Ga4 Hf1 Rh1 [No. 63] / r2SCAN / average atomic basin volume of hafnium from Bader analysis: 15.6 Å³ / average atomic basin volume of rhodium from Bader analysis: 18.9 Å³ / average atomic basin volume of gallium from Bader analysis: 16.1 Å³
B4 Mo3 Ti1 V2 [No. 38] / r2SCAN / average atomic basin volume of titanium from Bader analysis: 8.8 Å³ / average atomic basin volume of vanadium from Bader analysis: 9.8 Å³ / average atomic basin volume of molybdenum from Bader analysis: 13.5 Å³ / average atomic basin volume of boron from Bader analysis: 9.7 Å³
P1 Si1 V6 [No. 200] / r2SCAN / average atomic basin volume of vanadium from Bader analysis: 10.9 Å³ / average atomic basin volume of silicon from Bader analysis: 17.2 Å³ / average atomic basin volume of phosphorus from Bader analysis: 17.3 Å³
NiH₂P₂O₆·6H₂O [No. 14] / r²SCAN+U+rVV10 / average atomic basin volume of nickel from Bader analysis: 9.0 Å³ / average atomic basin volume of hydrogen from Bader analysis: 1.7 Å³ / average atomic basin volume of phosphorus from Bader analysis: 5.6 Å³ / average atomic basin volume of oxygen from Bader analysis: 17.2 Å³
Ru [R-3m] / r2SCAN / average atomic basin volume of ruthenium from Bader analysis: 13.5 Å³
O7 Se2 Tb2 [No. 138] / r2SCAN / average atomic basin volume of terbium from Bader analysis: 13.4 Å³ / average atomic basin volume of selenium from Bader analysis: 14.7 Å³ / average atomic basin volume of oxygen from Bader analysis: 12.9 Å³
CdNpI6 [P-31m] / r²SCAN+rVV10 / average atomic basin volume of cadmium from Bader analysis: 18.4 Å³ / average atomic basin volume of neptunium from Bader analysis: 20.9 Å³ / average atomic basin volume of iodine from Bader analysis: 48.2 Å³
Ca3 In3 Ni1 Sn2 [No. 189] / r2SCAN / average atomic basin volume of calcium from Bader analysis: 14.8 Å³ / average atomic basin volume of nickel from Bader analysis: 21.2 Å³ / average atomic basin volume of indium from Bader analysis: 27.3 Å³ / average atomic basin volume of tin from Bader analysis: 37.6 Å³
NiGa2VO6 [C2/c] / r²SCAN+U / average atomic basin volume of nickel from Bader analysis: 8.7 Å³ / average atomic basin volume of gallium from Bader analysis: 8.5 Å³ / average atomic basin volume of vanadium from Bader analysis: 6.9 Å³ / average atomic basin volume of oxygen from Bader analysis: 12.3 Å³
Br7 Cl1 Nb3 [No. 156] / r²SCAN+rVV10 / average atomic basin volume of niobium from Bader analysis: 14.2 Å³ / average atomic basin volume of bromine from Bader analysis: 30.5 Å³ / average atomic basin volume of chlorine from Bader analysis: 23.0 Å³
Al3 Pt1 Sr1 [No. 62] / r2SCAN / average atomic basin volume of strontium from Bader analysis: 19.4 Å³ / average atomic basin volume of platinum from Bader analysis: 38.9 Å³ / average atomic basin volume of aluminum from Bader analysis: 14.7 Å³
As2 Co1 La1 Ni1 [No. 129] / r2SCAN / average atomic basin volume of lanthanum from Bader analysis: 20.2 Å³ / average atomic basin volume of cobalt from Bader analysis: 13.3 Å³ / average atomic basin volume of nickel from Bader analysis: 13.1 Å³ / average atomic basin volume of arsenic from Bader analysis: 19.1 Å³
ordered RbAlSn₀.₅Si₀.₅ [No. 99] / r2SCAN / average atomic basin volume of rubidium from Bader analysis: 31.2 Å³ / average atomic basin volume of aluminum from Bader analysis: 13.2 Å³ / average atomic basin volume of tin from Bader analysis: 45.8 Å³ / average atomic basin volume of silicon from Bader analysis: 42.7 Å³
C₁₆H₂₆Cl₂N₂O₁₆ [No. 2] / r²SCAN+rVV10 / average atomic basin volume of carbon from Bader analysis: 8.5 Å³ / average atomic basin volume of hydrogen from Bader analysis: 4.3 Å³ / average atomic basin volume of oxygen from Bader analysis: 16.4 Å³ / average atomic basin volume of nitrogen from Bader analysis: 8.8 Å³ / average atomic basin volume of chlorine from Bader analysis: 5.5 Å³
Al1 Ba1 Pt2 Zn1 [No. 119] / r2SCAN / average atomic basin volume of barium from Bader analysis: 24.1 Å³ / average atomic basin volume of platinum from Bader analysis: 29.4 Å³ / average atomic basin volume of zinc from Bader analysis: 13.8 Å³ / average atomic basin volume of aluminum from Bader analysis: 8.2 Å³
Ag3 Cl8 Mn1 [No. 12] / r²SCAN+U+rVV10 / average atomic basin volume of silver from Bader analysis: 16.9 Å³ / average atomic basin volume of manganese from Bader analysis: 11.2 Å³ / average atomic basin volume of chlorine from Bader analysis: 27.5 Å³
Al2 O6 W1 [No. 136] / r2SCAN / average atomic basin volume of aluminum from Bader analysis: 3.2 Å³ / average atomic basin volume of tungsten from Bader analysis: 8.4 Å³ / average atomic basin volume of oxygen from Bader analysis: 12.0 Å³
B6 Co20 Mn3 [No. 225] / r2SCAN / average atomic basin volume of manganese from Bader analysis: 10.3 Å³ / average atomic basin volume of cobalt from Bader analysis: 10.4 Å³ / average atomic basin volume of boron from Bader analysis: 7.5 Å³
SrAu3Sc4O12 [Im-3] / r2SCAN / average atomic basin volume of strontium from Bader analysis: 15.4 Å³ / average atomic basin volume of gold from Bader analysis: 15.9 Å³ / average atomic basin volume of scandium from Bader analysis: 8.3 Å³ / average atomic basin volume of oxygen from Bader analysis: 12.2 Å³
C₁₅H₁₃NO₃ [No. 2] / r²SCAN+rVV10 / average atomic basin volume of carbon from Bader analysis: 9.5 Å³ / average atomic basin volume of hydrogen from Bader analysis: 6.5 Å³ / average atomic basin volume of oxygen from Bader analysis: 16.8 Å³ / average atomic basin volume of nitrogen from Bader analysis: 11.0 Å³
Am3 Ga1 Mn1 S7 [No. 173] / r2SCAN / average atomic basin volume of manganese from Bader analysis: 10.4 Å³ / average atomic basin volume of gallium from Bader analysis: 11.7 Å³ / average atomic basin volume of americium from Bader analysis: 20.2 Å³ / average atomic basin volume of sulfur from Bader analysis: 25.8 Å³
Al1 Cr2 S6 V1 [No. 146] / r2SCAN / average atomic basin volume of aluminum from Bader analysis: 4.6 Å³ / average atomic basin volume of chromium from Bader analysis: 9.8 Å³ / average atomic basin volume of vanadium from Bader analysis: 9.6 Å³ / average atomic basin volume of sulfur from Bader analysis: 23.1 Å³
Bi2 Cd1 O4 [No. 141] / r2SCAN / average atomic basin volume of bismuth from Bader analysis: 25.0 Å³ / average atomic basin volume of cadmium from Bader analysis: 14.9 Å³ / average atomic basin volume of oxygen from Bader analysis: 14.3 Å³
nickel metaborate [No. 15] / r²SCAN+U / average atomic basin volume of nickel from Bader analysis: 8.6 Å³ / average atomic basin volume of boron from Bader analysis: 1.2 Å³ / average atomic basin volume of oxygen from Bader analysis: 10.7 Å³
Al1 Ir4 Ti3 [No. 51] / r2SCAN / average atomic basin volume of titanium from Bader analysis: 8.7 Å³ / average atomic basin volume of iridium from Bader analysis: 21.4 Å³ / average atomic basin volume of aluminum from Bader analysis: 5.3 Å³
Zr2Au2Ga3 [Cmcm] / r2SCAN / average atomic basin volume of zirconium from Bader analysis: 15.8 Å³ / average atomic basin volume of gold from Bader analysis: 21.0 Å³ / average atomic basin volume of gallium from Bader analysis: 18.0 Å³
Na5 O5 Ta1 [No. 15] / r2SCAN / average atomic basin volume of sodium from Bader analysis: 8.8 Å³ / average atomic basin volume of tantalum from Bader analysis: 11.0 Å³ / average atomic basin volume of oxygen from Bader analysis: 19.1 Å³
ScTiN [Pnma] / r2SCAN / average atomic basin volume of scandium from Bader analysis: 11.8 Å³ / average atomic basin volume of titanium from Bader analysis: 17.8 Å³ / average atomic basin volume of nitrogen from Bader analysis: 13.2 Å³
Ag1 O7 P2 Pd1 [No. 5] / r2SCAN / average atomic basin volume of silver from Bader analysis: 16.6 Å³ / average atomic basin volume of palladium from Bader analysis: 14.2 Å³ / average atomic basin volume of phosphorus from Bader analysis: 2.9 Å³ / average atomic basin volume of oxygen from Bader analysis: 13.7 Å³
Ru2TaAl [P4/mmm] / r2SCAN / average atomic basin volume of ruthenium from Bader analysis: 20.0 Å³ / average atomic basin volume of tantalum from Bader analysis: 12.5 Å³ / average atomic basin volume of aluminum from Bader analysis: 5.6 Å³
CaLaIn4 [F-43m] / r2SCAN / average atomic basin volume of calcium from Bader analysis: 16.4 Å³ / average atomic basin volume of lanthanum from Bader analysis: 27.2 Å³ / average atomic basin volume of indium from Bader analysis: 29.7 Å³
Co2 Ni4 Zr1 [No. 139] / r2SCAN / average atomic basin volume of zirconium from Bader analysis: 12.7 Å³ / average atomic basin volume of cobalt from Bader analysis: 11.2 Å³ / average atomic basin volume of nickel from Bader analysis: 12.4 Å³